First-principles data

orthorhombic Ag₃Mg₅ [Cmmm, no. 65] by r²SCAN => mass density 4.930 g cm⁻³, mean distance to the closest neighbouring atom 2.860 Å, unit-cell parameter a 6.743 Å, cell length b 9.450 Å, c-axis lattice parameter 4.706 Å, mean radius of the first coordination shell around the silver site 2.937 Å
tetragonal ordered PbZr₀.₅Ti₀.₅O₃ [P4/mmm, no. 123] by r²SCAN => mass density 8.067 g cm⁻³, mean distance to the closest neighbouring atom 2.149 Å, unit-cell parameter a 4.072 Å, c-axis lattice parameter 8.061 Å, mean distance between the lead site and the 12 closest atoms 2.871 Å